Simulation summary

Sn₃WO₆ (#15) by HSE => calculated smallest direct gap 2.66 eV, calculated energy gap including spin-orbit interaction 2.64 eV
Lu₃Rh₂Cd (#123), (110) slab by r²SCAN+rVV10 => specific surface energy 1.5 J/m²
Zr₇Pd₁₆InGa₈ (#225) by GGA-PBEsol => incompressibility 162 GPa
Rb2HgCl2F2 (I4/mmm) by optB86b-vdW => crystallographic density Dx 4.58 g cm⁻³, formation energy ΔEcp relative to the most competing phases -23 meV atom⁻¹
Ca₃GeH₂ (#63) by r²SCAN => atomic volume 20 Å³/atom
Tb₄Pb₂C (#139) by r²SCAN (remark: 4f moments left out) => net magnetic moment μ 0.0 μB per atom
Cs2Pt(IO3)6 (R-3) by HSE => calculated VBM–CBM gap 4.0 eV
TiVB2 (Amm2) by r²SCAN => net magnetic moment μ 0.0 μB per atom
Lu₇Ni₂Te₂ (#44), (010) slab, without spin polarization by GGA-PBEsol => specific surface energy 1.0 J/m²
Cu₆Ge (#166), (112̄0) slab by r²SCAN => specific surface energy 1.3 J/m²
LiBaP (#194), (101̄0) slab by r²SCAN (remark: on (10−10), C next to Ba and Li, H to Ba, Li and P) => r²SCAN barrier height ΔE‡ for dissociating adsorbed CH₄ 1.11 eV, DFT-r2SCAN reaction barrier for CH₄ dissociation starting from the free molecule and clean surface 0.967 eV, r2SCAN transition-state energy for CH₄ dissociation 0.97 eV
Zn₈MoP₈Se₇S₁₆ (#8) by G₀W₀@r²SCAN (with r²SCAN's spin-orbit coupling added) => calculated direct QP gap (G₀W₀+SOC) 1.33 eV, smallest vertical gap minus band gap by single-shot GW including spin-orbit effects 0.18 eV
Cu₂Au₅In (#123) by r²SCAN => incompressibility 138 GPa
Fe₅AlSi₄ (#123), Fᵢ center by r²SCAN => binding energy of a single interstitial F atom -0.99 eV, relaxation volume of one F interstitial 12.0 Å3, M_tot(host cell + one F atom) − M_tot(host cell) 0.00 Bohr magnetons
metanatrolite (Na2Al2Si3O10) (C2) by r²SCAN => modulus of rigidity (G) 32 GPa, Young's modulus E 78 GPa
Pr₂Rh₃Ge (#166), (0001) slab by r²SCAN => workfunction 2.7 eV
Ca₃Cu₄Ge₄ (#71), (001) slab by RPBE => E_ads(O) from RPBE -0.80 eV
Sr2MnAs2 (Ibam) by r²SCAN+rVV10 => modulus of rigidity (G) 27 GPa, Young's modulus E 69 GPa
Ge₃As₂P (#12) by r²SCAN => calculated smallest direct gap 1.03 eV
Bi₆SbO₁₂ (#148), Vac_O× center, O-rich limit by r²SCAN => formation enthalpy -0.3 eV
TiO₂(B) (#12) by r²SCAN+rVV10 => net magnetic moment μ 0.0 μB per atom
Li3FeO3 (Pnma), (111) surface by r²SCAN+U => specific surface energy 1.1 J/m²
HgCd₂SeS₂ (#36) by HSE => calculated smallest direct gap 1.39 eV, calculated energy gap including spin-orbit interaction 1.34 eV
Ag₈CuHg₄Ge₃O₁₆ (#1) by r²SCAN (remark: the magnetic order is undecided) => largest local moment 0.10 Bohr magnetons, μ_0M_s 0.03 T, modulus of the electron spin polarization P(EF) 80 %